Simulation summary

1. TiIrGe in P63/mmc, No. 194, Zr_Ti defect, site fraction 1/12: r2SCAN N(E) within ~0.4 eV of E_F 0.588 states/eV per atom
2. 2H-NbS2, I_S defect, site fraction 1/16: r2SCAN+SOC (remark: doubtful: the cells may differ in a second way, such as a distortion that only some of them made, so their differences needn't come from the stated change) N(E) within ~0.4 eV of E_F 0.535 states/eV per atom
3. Ta4WC2N3 in Cm, No. 8, N_C^{×} defect (site 2 of 2), 30-site supercell: optPBE-vdW N(E) within ~0.4 eV of E_F 0.285 states/eV per atom
4. Heusler Co2MnGa, Bi_Co defect, site fraction 1/16: PBEsol N(E) within ~0.4 eV of E_F 0.646 states/eV per atom, near-E_F spin polarization 39.21 %, total spin magnetic moment of the cell 35.01 μB, largest on-site spin moment 2.788 μB
5. Pd2CuAs in Fm-3m, Li substituting for Cu, 1 in 8: PBEsol N(E) within ~0.4 eV of E_F 0.429 states/eV per atom
6. Nb3In in Pm-3n, No. 223, Ir_In defect, site fraction 1/8: r2SCAN+SOC N(E) within ~0.4 eV of E_F 1.125 states/eV per atom
7. Hf3Rh3Ni2B in P-62m, No. 189, Ni_Hf^{×} defect, 27-site supercell: LDA N(E) within ~0.4 eV of E_F 0.517 states/eV per atom
8. Sr2Pd4GeAs3 in P-4m2, No. 115, v_Pd^{×} defect (site 1 of 3), 30-site supercell: AM05 N(E) within ~0.4 eV of E_F 0.527 states/eV per atom
9. MgTi2C in R-3m, No. 166: mBEEF N(E) within ~0.4 eV of E_F 0.542 states/eV per atom
10. Fe2O3 in R-3c, No. 167, Sb_Fe defect, site fraction 1/16: mBEEF N(E) within ~0.4 eV of E_F 0.351 states/eV per atom, near-E_F spin polarization -98.13 %, total spin magnetic moment of the cell 73 μB, largest on-site spin moment 4.152 μB
11. Mn2Fe3Pt3Ni8 in Pm, No. 6, Mo_Mn defect (next to 1 Fe, 1 Mn, 8 Ni and 2 Pt), site fraction 1/4: PBEsol N(E) within ~0.4 eV of E_F 0.984 states/eV per atom, near-E_F spin polarization -23.86 %, total spin magnetic moment of the cell 35.52 μB, largest on-site spin moment 3.340 μB
12. BaRuO3 in P63mc, No. 186, Fe_Ru defect, x_Fe = 16.7%: r2SCAN (remark: doubtful: the cells may be in different spin or electronic states, so their differences needn't come from the stated change) N(E) within ~0.4 eV of E_F 0.389 states/eV per atom, near-E_F spin polarization 3.48 %, total spin magnetic moment of the cell 0.334 μB, largest on-site spin moment 2.035 μB